Calculated properties

compound	symmetry	method	remark	result	experiment
tetragonal Li2 Rb2 Se1 Te1	P4mm	PET-OMAD-S (machine-learned potential)	-	Hill-averaged shear modulus GH 12.79 GPa; Young's modulus E in the Hill approximation 31.72 GPa; C11 41.21 GPa; C12 8.35 GPa; C13 13.18 GPa; C33 31.46 GPa	-
orthorhombic Au1 Cd1	Pnma	rMS-RPBEl	-	formation energy from the elements -0.18 eV atom⁻¹	Au1 Cd1 (phase not stated): formation enthalpy -9.28 kcal/mol (298.15 K)
CaCdPH	R-3m	B3PW91	-	theoretical lowest direct band-gap energy E_dir 2.879 eV	-
tetragonal Cu2 Hf1 Mg1 Te4	I-42m	r²SCAN+D3(BJ)	-	formation energy from the elements -0.48 eV atom⁻¹	-
monoclinic Ag2 Ge1 Hg1 S3 Te1	Cm	SevenNet-0 (machine-learned potential)	-	atomic volume 26.0 Å³/atom	-
rhombohedral Cd1 Pb3 S3 Se1	R3m	DFT-PBEsol	-	hole eff. mass (directional harmonic avg.) 0.303 m0; Hill-averaged shear modulus GH 25.33 GPa; Young's modulus E in the Hill approximation 67.06 GPa; C11 92.06 GPa; C12 49.10 GPa	-
monoclinic Na1 S1 Se2 Tl1	Cm	DFT-HSE06	-	theoretical band gap 1.23 eV	-
hexagonal B1 Ru1	P6_3/mmc	r²SCAN+SOC	-	formation energy from the elements -0.18 eV atom⁻¹	-
monoclinic In1 Lu1 O7 Si2	C2	DFT-PBEsol	-	shear sound speed (polycrystalline) 3.342 km s⁻¹; θD from elastic constants 483.2 K	-
monoclinic F1 H2 K2 Na1	Cm	DFT-PBEsol	-	atomic volume 18.2 Å³/atom	-
orthorhombic perovskite CdTiO3	Pnma	DFT-r2SCAN	-	highest Γ-point phonon frequency of the simulation cell 780.5 1/cm	-
monoclinic Ba1 P1	C2/m	PET-OMAD-S (machine-learned potential)	without LO-TO splitting	maximum zone-center phonon frequency (no LO-TO splitting) 412 1/cm	-